First-principles data

[r2SCAN] beta-Gd2B4O9, (100) slab, top layer O, then half a plane of B, O, Gd, O and 3 O: surface energy = 0.89 J/m2
[r²SCAN+rVV10] 1T-HfTe2, (0001) slab, top layer Te, then Hf: surface energy = 0.17 J/m2